{"compound": "Pt2Ge6Ir2S7", "space_group": "Cmc21", "method": "r²SCAN", "Fröhlich polaron mass for holes [m_e]": 0.698, "hole Fröhlich coupling constant α": 0.38, "large hole polaron binding energy [meV]": 12.4, "average energy of the polar LO modes [meV]": 32, "electronic dielectric constant used for the polaron calculation": 12.75, "total (electronic + ionic) dielectric constant used for polaron modeling": 17.6}
{"compound": "KZnP", "space_group": "P63/mmc", "method": "r²SCAN", "Fröhlich polaron mass for holes [m_e]": 0.583, "hole Fröhlich coupling constant α": 0.84, "large hole polaron binding energy [meV]": 25.3, "average energy of the polar LO modes [meV]": 31, "electronic dielectric constant used for the polaron calculation": 6.86, "total (electronic + ionic) dielectric constant used for polaron modeling": 10.3}